Simulation summary

Task: estimate the r2SCAN+U result for interstitial Ti in Na2SrMnV2O8 (P21/c) (remark: with one V atom pushed out of its site, with the framework broken).
Answer: binding energy Eb of one inserted Ti atom 0.22 eV